Calculated properties

LDA gives an O(i) (q = 0) center in Cu1 Mg5 Zn4 (P4/mmm) (40-atom cell) a density of states within about 0.4 eV of the Fermi level of 0.284 states/eV per atom. PBEsol+D3(BJ) predicts that a V(Ga) (q = 0) center (next to 4 P) in As1 Ga2 In4 P5 (Pm) (24-atom cell) (remark: doubtful: the moment doesn't fit the electron count, so bands are partly filled on this k-mesh) has a net spin moment of the cell of 1.17 μB and a largest spin moment on one atom of 0.177 μB. LDA gives the (0001) Ca3 Mg4 surface (P63/m) (5.4 Å film) (remark: doubtful) a density of states within about 0.2 eV of the Fermi level of 1.092 states/eV per atom. mBEEF gives a C(S) center (site 3 of 3) in hexagonal Ga2S3 (P61) (1 in 18) (remark: doubtful: it includes the strain energy of another functional's geometry) a substitution energy of 4.82 eV. PBEsol gives a Te(Se) (q = 0) center (site 2 of 3) in Pb4 Se3 Sn2 Te3 (P1) (24-atom cell, from the pure elements) a defect formation energy of 0.33 eV. PBEsol predicts that a Fe(Si) center in O2 Si1 (I-42d) (25% Fe) has a net spin moment of the cell of 4 μB. HSE06 gives the (10-10) In3 Sb1 Te2 surface (P-3m1) (11.2 Å film) a calculated band gap of 0.00 eV. LDA predicts that a neutral O vacancy (site 1 of 3) in a sheet of As2O3 (20-atom cell) has an ionization potential of 5.45 eV. r²SCAN predicts that the (101) Bi1 O2 Sc2 surface (I4/mmm) (7.0 Å film) (remark: doubtful) has a density of states within about 0.2 eV of the Fermi level of 0.205 states/eV per atom. HSE06 gives Mg1 O16 P4 Sn2 Zn1 (C2/m) a calculated band gap of 4.78 eV. WC gives a (100)-cut slab of Nb1 Pt3 (about 9 Å thick, with Ni for the outermost Pt) a work function of 4.09 eV. DD-r2SCANH predicts that a Si(Ge) center in Ge1 In1 N3 Zn1 (P21) (1 in 6) has a calculated widest gap near the Fermi level of 2.580 eV and a calculated gap between filled and empty levels of 2.580 eV. r²SCAN gives FeNi5 (Cmmm) (remark: doubtful: it includes the strain energy of another functional's geometry) an energy of formation of -0.08 eV per atom. LAK gives a V(O) (q = 0) center (site 1 of 3) in Mg5 O8 Zn3 (F222) (32-atom cell) a calculated widest gap near the Fermi level of 3.001 eV and a calculated gap between filled and empty levels of 3.001 eV. PBEsol gives the (10-10) Cu2 Ga1 Rh1 Sc4 surface (R-3m) (4.0 Å film) a density of states within about 0.2 eV of the Fermi level of 1.027 states/eV per atom. PBEsol predicts that the (0001) O1 Sc6 Sn2 surface (P-3m1) (15.3 Å film) has a density of states within about 0.2 eV of the Fermi level of 1.279 states/eV per atom. r2SCAN+rVV10 gives the (110) Fe4 Hf5 Mo1 surface (P4/mmm) (6.6 Å film) (remark: doubtful: it includes the strain energy of another functional's geometry) a surface energy of 2.47 J/m². PBEsol gives a neutral Ag interstitial in KAgHfF6 (P312) (27-atom cell, from the pure elements) a defect formation energy of 2.38 eV. HSE06 gives CaLa4Au5 (P4/mmm) a density of states within about 0.2 eV of the Fermi level of 0.593 states/eV per atom. HSE06+SOC predicts that a Lu(Ba) center in B8 BaO (1 in 18) (remark: doubtful) has a net spin moment of the cell of 0.999 μB. PET-OMat-S (machine-learned potential) gives Fe5Co3Pd2 (P4/mmm) an energy of formation of -0.04 eV per atom. PBEsol predicts that a Li(In) center in zinc-blende InN (1 in 27) (remark: doubtful) has a net spin moment of the cell of 0.158 μB and a largest spin moment on one atom of 0.020 μB. TM predicts that an In(Au) center in Au1 N1 Nb3 (R-3m) (1 in 7) (remark: doubtful: it includes the strain energy of another functional's geometry) has a substitution energy of 0.31 eV. MS0 gives a V(Ru) (q = 0) center in Al4 Rh3 Ru1 (Pmmm) (32-atom cell) a density of states within about 0.4 eV of the Fermi level of 0.231 states/eV per atom.